First-principles data

Compound	Space group	Theory	Width of hyperbolic range [eV]	Mean interband ε2 from 800 to 2500 nm
Al$_4$NiCoSc$_2$	Amm2	r²SCAN	0.00	30
C11b Ni$_2$Ta	-	r²SCAN	0.00	12
BaY2Ga6	P6/mmm	r²SCAN	0.00	18
Zn$_2$Pd$_3$Si	Cmmm	r²SCAN	0.00	24